Task: estimate the transition-state theory on optB88-vdW//r2SCAN+rVV10 result for the reaction O-H* + Ru(tmm)(CO)3 → O-Ru(CO)3(tmm·H)* (Ru(tmm)(CO)3 = tricarbonyl(trimethylenemethane)ruthenium) on Si0.5Ge0.5(100) terminated with OH on the Si atom and H on the Ge atom of every dimer, on alternate sides of the row (1.22 nm² surface unit cell, gas-phase pressure of 10 Pa) (remark: r2SCAN+rVV10 missed its lab check on sticking probabilities; a lower path may exist; one random arrangement of the alloy; the product can fall back, so it assumes a further step that takes 1 s; the saddle covers only part of the step; the saddle may be that of another motion).
Answer: log10 of the net turnover frequency in s⁻¹ at 150 °C, neglecting competing reactions -5.7, log10 of the net turnover frequency in s⁻¹ at 250 °C, neglecting competing reactions -7.3, log10 of the net turnover frequency in s⁻¹ at 350 °C, neglecting competing reactions -8.5 and log10 of the net turnover frequency in s⁻¹ at 450 °C, neglecting competing reactions -9.3

Task: estimate the transition-state theory on rev-vdW-DF2//r2SCAN+rVV10 result for the reaction MoCl5 → MoCl4* + Cl* at a full inhibitor layer of bis(dimethylamino)dimethylsilane (bound by SiMe2(NMe2)2 + H* → SiC4H12N* + C2H7N; 1.7 per nm²), less one molecule per cell, on amorphous HfO2 surface bearing 6.7 OH groups per nm² (1.19 nm² surface unit cell, gas-phase pressure of 10 Pa) (remark: not checked against measurements; from a constrained structure, not a true saddle; in the adsorbed product the ligand only bridges to the surface; its electronic state is in doubt; no saddle was found; one patch of a glass that a learned potential made; the product can fall back, so it assumes a further step that takes 1 s; with estimated vibrations).
Answer: log10 of the net turnover frequency in s⁻¹ at 250 °C, neglecting competing reactions 2.3 and log10 of the net turnover frequency in s⁻¹ at 400 °C, neglecting competing reactions -1.3

Q: What does transition-state theory on r2SCAN+rVV10 give for the reaction HfCl4 → HfCl4* (between the inhibitors) at a full inhibitor layer of phenylphosphonic acid (bound by PhPO3H2 → PC6H6O3* + ½ H2; 4.7 per nm²), less one molecule per cell, on clean copper (111) surface (1.48 nm² surface unit cell, gas-phase pressure of 10 Pa) (remark: not checked against measurements; from a constrained structure, not a true saddle; the inhibitors move aside, over an unknown barrier; the top may be a constrained point on the way into the layer; with estimated vibrations)?
A: The log10 of the net turnover frequency in s⁻¹ at 150 °C, neglecting competing reactions is 1.6, the log10 of the net turnover frequency in s⁻¹ at 250 °C, neglecting competing reactions is 1.2 and the log10 of the net turnover frequency in s⁻¹ at 350 °C, neglecting competing reactions is 0.9.

Q: What does transition-state theory on r2SCAN+rVV10 give for the reaction SiH3(NSi2H6) → SiH2(NSi2H6)* + H* at a full inhibitor layer of aniline (bound by aniline → C6H6N* + ½ H2; 2.7 per nm²) on clean tungsten (110) surface (1.48 nm² surface unit cell, gas-phase pressure of 10 Pa) (remark: not checked against measurements; from a constrained structure, not a true saddle; the inhibitors move aside, over an unknown barrier; the rate leaves out the wait in a deeper state, so may be far too fast; the top may be a constrained point on the way into the layer; with estimated vibrations)?
A: The log10 of the net turnover frequency in s⁻¹ at 150 °C, neglecting competing reactions is 2.7, the log10 of the net turnover frequency in s⁻¹ at 250 °C, neglecting competing reactions is 2.2 and the log10 of the net turnover frequency in s⁻¹ at 350 °C, neglecting competing reactions is 1.9.

Task: estimate the transition-state theory on HSE06-D3(BJ)//r2SCAN+rVV10 result for the reaction Co(C5H5)* + H2 → CoH(C5H5)* + H* (with that H on an atom that held the fragment) on Cu2O(100) with 5.6 bridging OH per nm² (a model of copper's native oxide), carrying the product of O-H* + CoCp2 → O-Co(C5H5)* + CpH (1.43 nm² surface unit cell, gas-phase pressure of 10 Pa) (remark: not checked against measurements; a bond of the adsorbed molecule is much longer than in the gas; a spin crossing wasn't calculated; the precursor's own reaction is doubtful; the product can fall back, so it assumes a further step that takes 1 s).
Answer: log10 of the net turnover frequency in s⁻¹ at 150 °C, neglecting competing reactions -7.6, log10 of the net turnover frequency in s⁻¹ at 250 °C, neglecting competing reactions -7.6, log10 of the net turnover frequency in s⁻¹ at 350 °C, neglecting competing reactions -8.0 and log10 of the net turnover frequency in s⁻¹ at 450 °C, neglecting competing reactions -8.4

Task: estimate the transition-state theory on r2SCAN+rVV10 result for the reaction Co(C5H5)(CO)* + H2 → Co(C5H5)(CO)(H2) (which leaves the surface, with the co-reactant's H-H bond parted) on amorphous Si3N4 with 4.3 NH2 and 4.3 NH per nm², carrying the product of CoCp(CO)2 → Co(C5H5)(CO)* + CO (1.16 nm² surface unit cell, gas-phase pressure of 10 Pa) (remark: not checked against measurements; a lower path may exist; a spin crossing wasn't calculated; a structure isn't fully relaxed; its edge-sharing tetrahedra may be unusually reactive; its electronic state is in doubt; one patch of a glass that a learned potential made; the precursor's own reaction is doubtful; the slab has a lower form).
Answer: log10 of the net turnover frequency in s⁻¹ at 150 °C, neglecting competing reactions -6.4, log10 of the net turnover frequency in s⁻¹ at 250 °C, neglecting competing reactions -4.4, log10 of the net turnover frequency in s⁻¹ at 350 °C, neglecting competing reactions -3.0 and log10 of the net turnover frequency in s⁻¹ at 450 °C, neglecting competing reactions -1.9

Q: What does transition-state theory on r2SCAN+rVV10 give for the reaction MoCl5 → MoCl4* + Cl* at a full inhibitor layer of (dimethylamino)trimethylsilane (bound by SiMe3(NMe2) + H* → SiC3H9* + C2H7N; 2.7 per nm²) on amorphous MoO3 with 4.1 OH per nm² (a model of molybdenum's native oxide) (1.46 nm² cell, gas at 10 Pa) (remark: not checked against measurements; a product has no bond to the surface, and might desorb; an electron may have moved between the precursor and the surface; from a constrained structure, not a true saddle; its electronic state is in doubt; may be too low, as electrons probably enter the slab's coarsely sampled conduction band; one patch of a glass that a learned potential made; the product can fall back, so it assumes a further step that takes 1 s; with estimated vibrations)?
A: The log10 of the net turnover frequency in s⁻¹ at 250 °C, neglecting competing reactions is -6.0, the log10 of the net turnover frequency in s⁻¹ at 400 °C, neglecting competing reactions is -7.6 and the log10 of the net turnover frequency in s⁻¹ at 550 °C, neglecting competing reactions is -8.7.

Q: What does transition-state theory on optB88-vdW//r2SCAN+rVV10 give for the reaction Ru(tmm)(CO)3 → Ru(tmm)(CO)2* + CO (Ru(tmm)(CO)3 = tricarbonyl(trimethylenemethane)ruthenium) at a full inhibitor layer of aniline (bound by aniline + OH* → C6H6N* + H2O; 3.3 per nm²) on (0001)-oriented hexagonal La2O3 with a hydroxyl-terminated surface carrying 10.0 OH sites per nm² (1.20 nm² surface unit cell, gas-phase pressure of 10 Pa) (remark: not checked against measurements; from a constrained structure, not a true saddle; the final products' energy is unknown; the slab has a lower form; the surface has many forms, and lower ones may exist; with estimated vibrations)?
A: The log10 of the net turnover frequency in s⁻¹ at 150 °C, neglecting competing reactions is -35.9, the log10 of the net turnover frequency in s⁻¹ at 250 °C, neglecting competing reactions is -29.3 and the log10 of the net turnover frequency in s⁻¹ at 350 °C, neglecting competing reactions is -24.8.